DFT results

Task: estimate the PBEsol result for an interstitial Ta atom in zinc-blende GaAs (defect charge +2, spin magnetic moment 3 μB).
Answer: Ta-Ga bond length (4 nearest Ga atoms) 2.67 Å, Ta–Ga bond-stretching force constant (4 nearest Ga neighbours) 4.7 eV/Å², Ta-As bond length (6 nearest As atoms) 2.83 Å and Ta–As bond-stretching force constant (6 nearest As neighbours) 2.3 eV/Å²